Computed values

compound	space group	system	functional	remark	net magnetization [Bohr magnetons per atom]
PuIn(110) surface	P4/mmm	8.8-Å-thick slab	LDA	-	2.79
ScZrRuCo	P4mm	-	mBEEF	doubtful	0.11
In2MnZr2S6(010) surface	C2/m	10.9-Å-thick slab	AM05	not the ground state	0.45
CaCrO3	-	(001)-oriented film, film thickness ~8 Å	MVS	not the ground state	0.40
VO2 (vanadium dioxide)	P-1	(010) surface plane, 10.0-Å-thick slab	PBEsol	-	0.33
Sc3Ir2Co	P-3m1	(10-10) surface, 11.6 Å film	HISS	-	0.22
MnAu6CdAg	Cm	-	HSE06	-	0.52
FePt4(110) surface	I4/m	13.0-Å-thick slab	r2SCAN	-	0.99
MnFe11Pt4Pd2Ni2	I4mm	-	r2SCAN	-	2.04
MnCu3O4	Fmmm	-	HSE06	-	0.50
KMnCl3 (potassium manganese chloride)	P4/mbm	-	DD-r2SCANH	not the ground state	1.00
Ti5NbCo4(110) surface	P4/mmm	6.3-Å-thick slab	BEEF-vdW	-	0.05
RhCo2NiAg2	P1	-	HSE12s	-	1.06
Ta3WMn2	-	(101)-oriented film, ~12 Å thick ({310} of the parent cubic lattice), outermost Mn replaced by Cr	r2SCAN	-	0.31
VIrCuGa	-	(110)-oriented film, film thickness ~10 Å	r2SCAN	-	0.20
CrClBr2	C2/m	-	LDA	-	0.75
Hf2VTe6	C2/m	freestanding sheet, number of layers: 1	PBEsol	-	0.18
C15 TiCo2	Fd-3m	-	r2SCAN	doubtful	0.68
TaRuCoGa	F-43m	-	PBEsol	-	0.24
Cs2PuO2Cl4	C2/m	(001) surface, 5.9 Å film	HSE06	-	0.22
MnFeCo3PtNi2	P2/m	-	EV93	-	1.63
LiMnF4(010) surface	P2_1/c	11.6-Å-thick slab	PBEsol	-	0.67
Cr2Te2BrI	Pmm2	freestanding sheet, number of layers: 1	LDA	-	1.02
Gd2B3C2(010) surface	Cmmm	20.5-Å-thick slab	HSE06	-	2.07
Ni3Cu(110) surface	P4/mmm	3.5-Å-thick slab	PBEsol	-	0.51
Sr4RuO6	R-3c	-	optB88-vdW	-	0.18
RbCrSe2(11-20) surface	R3m	3.8-Å-thick slab	BLYP	-	0.75
CoNi3(10-10) surface	R-3m	4.2-Å-thick slab	r2SCAN	-	1.07
η-manganese(II) nitride(110) surface	-	4.0-Å-thick slab	r2SCAN	not the ground state	2.50
PtNi2	-	(001)-oriented film, film thickness ~11 Å	HSE06	doubtful: the cells may be in different spin or electronic states, so their differences needn't come from the stated change	0.75
CoSn	Pm-3m	-	LDA	-	0.23
ZrCoNiIn	F-43m	-	HSE12s	-	0.50